At the r2SCAN on r2SCAN+rVV10 geometries level, an O atom (in OH; bonded to H, and to Hf of the surface; accepting an H bond from O) of reacted H2O (split into OH (on Hf) and H (on O)) on clean a-HfO2 slab (coverage 0.84 per nm²) (remark: one small patch, and a learned potential made the glass; other products may be lower) shows an O Bader charge (ground state) of -1.26 e, an O Bader charge (core-hole state, incl. hole charge) of -0.78 e and a ΔN_Bader of the adsorbate (core-hole state minus ground state, overestimates charge transfer) of 0.29.
According to r2SCAN on r2SCAN+rVV10 geometries, a surface O atom (bonded to 2 Zr, and to Hf of the adsorbate; 0.3 Å below the adsorbate-free surface's top heavy atom) beside the adsorbed product of the step O-Hf(NEtMe)3* + H2O → O-Hf(NEtMe)2(OH)* + HNEtMe (earlier: Hf(NEtMe)4 binds at O-H and loses NEtMe as HNEtMe) on hydroxylated m-ZrO2(001) slab with 7.5 bridge-bonded OH per nm² of surface (coverage 0.93 per nm²) (remark: the product may have lower forms) has an O Bader charge (ground state) of -1.30 e and an O Bader charge (core-hole state, incl. hole charge) of -0.80 e.
According to r2SCAN on r2SCAN+rVV10 geometries, an O atom (in C3H9O4Si; bonded to H and O; donating an H bond to O) of the adsorbed product of the step O-SiHMe(OEt)* + O3 → O-SiMe(OEt)(OOOH)* (earlier: SiHMe(OEt)2 binds at O-H and loses OEt as EtOH) on low-cristobalite SiO2 (101) facet terminated by single silanols at 4.9/nm² (coverage 0.61 per nm²) (remark: the product may have lower forms; less sure, as electrons probably drifted into a level that the hole pulls down) has an O Bader charge (core-hole state, incl. hole charge) of -0.37 e and a ΔN_Bader of the adsorbate (core-hole state minus ground state, overestimates charge transfer) of 0.12.
At the r2SCAN on r2SCAN+rVV10 geometries level, a surface O atom (bonded to 3 Ti, and to Ta of the adsorbate; 0.5 Å below the adsorbate-free surface's top heavy atom) beside the adsorbed product of the step Ta(NMe2)5 → Ta(NMe2)4* + NMe2* on clean (101)-oriented anatase-type TiO2 surface (coverage 0.86 per nm²) (remark: the product may have lower forms) shows an O Bader charge (ground state) of -1.25 e and an O Bader charge (core-hole state, incl. hole charge) of -0.80 e.